derived from harmonic phonons (r²SCAN, with PBEsol+U's Born charges) run on triclinic Cu3Mo2O9 in P-1, no. 2 finished: volumetric lattice heat capacity CV/V at 298 K from r2SCAN harmonic phonons = 2.33 MJ/(m³·K)